Computed values

At the r2SCAN+rVV10 level, a van der Waals stack of 4 MoS2 monolayers arranged as AbA/BcB/AbA/BcB (planes listed from the bottom, A/B/C for anions, doped via symmetric top and back gates, Fermi-Dirac smearing of 300 K, atomic coordinates frozen) (remark: not checked against measurements) shows a carrier density in layer 1 from the bottom normalized to the total of 3×10¹³ holes/cm² of 0.17, a carrier density in layer 2 from the bottom normalized to the total of 3×10¹³ holes/cm² of 0.34, a carrier density in layer 3 from the bottom normalized to the total of 3×10¹³ holes/cm² of 0.31, a carrier density in layer 4 from the bottom normalized to the total of 3×10¹³ holes/cm² of 0.18, a carrier density in layer 1 from the bottom normalized to the total of 1×10¹³ holes/cm² of 0.12 and a carrier density in layer 2 from the bottom normalized to the total of 1×10¹³ holes/cm² of 0.40. At the rev-vdW-DF2 with spin-orbit coupling level, a 4-layer stack of BN in Ab Bc Ab Bc stacking (planes listed from the bottom, A/B/C for anions, doped via symmetric top and back gates, Fermi-Dirac smearing of 300 K, atomic coordinates frozen) (remark: not checked against measurements) shows a carrier density in layer 1 from the bottom normalized to the total of 3×10¹³ holes/cm² of 0.46, a carrier density in layer 2 from the bottom normalized to the total of 3×10¹³ holes/cm² of 0.04, a carrier density in layer 3 from the bottom normalized to the total of 3×10¹³ holes/cm² of 0.20, a carrier density in layer 4 from the bottom normalized to the total of 3×10¹³ holes/cm² of 0.29, a carrier density in layer 1 from the bottom normalized to the total of 1×10¹³ holes/cm² of 0.49 and a carrier density in layer 2 from the bottom normalized to the total of 1×10¹³ holes/cm² of 0.06.